ZnHfRuO₆ (P2/c) was studied in r²SCAN, where its formation energy equals -1.98 eV atom⁻¹.

Within r2SCAN+rVV10, HgZn₂O₃ (Cmc2₁) is found to have a formation energy of -1.20 eV atom⁻¹.

Pt4Si (C2/m) was studied in r²SCAN, where its formation energy equals -0.47 eV atom⁻¹.

Within r²SCAN, ordered Sn₀.₅Ge₀.₂₅Si₀.₂₅ (P-1) is found to have a formation energy of 0.06 eV atom⁻¹.

Within r²SCAN, HfFeCu2 (Fm-3m) is found to have a formation energy of 0.05 eV atom⁻¹.

BaCo₂O₃ (Fdd2) was studied in r2SCANh, where its formation energy equals -1.89 eV atom⁻¹.

CaPb2IrO6 (P21/c) was studied in r²SCAN, where its formation energy equals -1.52 eV atom⁻¹.

Within r²SCAN, Sr7Ga4HfTa4O24 (R3) is found to have a formation energy of -3.03 eV atom⁻¹.